DFT results

formula, space group, case, theory, remark, result
(10-14) CoCl2 surface, -, "top Co atom (originally bonded to 5 Cl) carrying 2 Me2amd (the surface has 2 Cl fewer; Me2amd = N,N'-dimethylacetamidinate), lateral cell area of 1.49 nm²", r2SCAN+rVV10, another spin state is close in energy, "Bader charge of the Co atom 1.25 e; total net charge on the ligands (Bader) -0.96 e; outward relaxation of the Co atom 0.46 Å; smallest bond length linking the cobalt atom to the surface 2.46 Å; remaining surface coordination of the Co atom, ligands excluded 3"
Co(0001) (one adatom), -, "added Co atom (originally bonded to 3 Co) carrying 1 CO, lateral cell area of 1.31 nm²", r2SCAN+rVV10, a state may be metastable, "Bader charge of the Co atom 0.34 e; total net charge on the ligands (Bader) -0.22 e; outward relaxation of the Co atom 0.12 Å; smallest bond length linking the cobalt atom to the surface 2.31 Å; remaining surface coordination of the Co atom, ligands excluded 3"
YAl3N4, Cm, "Co-for-Al substitution, atomically ordered alloy, substitution at the 2a Wyckoff site, 4 neighbouring N atoms, average site–N distance 1.96 Å", DFT (r2SCAN), -, Bader charge of the Co atom in charge state +2 1.32 e; Bader charge of the Co atom in charge state +1 1.31 e; Bader charge of the Co atom in charge state 0 1.23 e; Bader charge of the Co atom in charge state -1 1.02 e; Bader charge of the Co atom in charge state -2 0.55 e